bismuth magnesium titanate [R3] by HSE06, of the electrons alone, at long wavelengths => refractive index anisotropy (Δn) 0.089, index of refraction (n) 2.290
ReFeP [Pnma] by r2SCAN+rVV10 => E_form -0.3 eV/atom
Hg2Cd [I4/mmm] by r2SCAN => mean atomic volume 24 Å3/atom
KTl3 [P63/mmc] by r2SCAN => planar-surface αs 37 %, negative of the ratio of the real to the imaginary part of the permittivity at 800 nm 0.14, reflectance at 800 nm 58 %, light transmittance τv of a layer of thickness 10 nm under daylight illumination 31 %, polarised reflectance contrast ΔR at 800 nm 19 points, ratio of the second-largest to the largest principal plasma energy 0.39